Simulation summary

When a zero-bias junction of FE Hf₀.₅Zr₀.₅O₂(001) (Pca2_1) with Ti-terminated TiN(111) on both sides (8 cation planes thick, ordered alloy, rock-salt TiN strained to fit the film, abrupt single-domain model, polarization counted from cubic fluorite, polarized from bottom to top, with one O vacancy between cation planes 5 and 6 from the bottom, on a site that is threefold in the bulk, one per 79 Å², neutral cell, planes counted from the interface that the polarization points away from) is calculated with r²SCAN+rVV10 (remark: not checked against measurements; the film became distorted at an interface), the defect-induced band shift in cation layer 1 with respect to the Fermi level is 0.00 eV, the defect-induced band shift in cation layer 2 with respect to the Fermi level is 0.00 eV, the defect-induced band shift in cation layer 3 with respect to the Fermi level is 0.00 eV, the defect-induced band shift in cation layer 4 with respect to the Fermi level is 0.00 eV, the defect-induced band shift in cation layer 5 with respect to the Fermi level is -0.01 eV and the defect-induced band shift in cation layer 6 with respect to the Fermi level is 0.03 eV.